First-principles data

compound & system & functional & Ge-F Wiberg bond order (bond to the leaving group) & intrinsic atomic orbital charge on the central Ge [e] & intrinsic atomic orbital charge on the leaving F [e] & Ge-F Wiberg bond order (forming bond) \\
\hline
the first transition state in the aqueous cleavage of the Ge-F bond of Ge(OH)3-F by F⁻ & 3 further explicit waters, etchant at 1 mol/L, associative path; at this point: Ge-F forms & ωB97M-V/SMD//B3LYP-D4 & 0.58 & 1.81 & -0.60 & 0.10 \\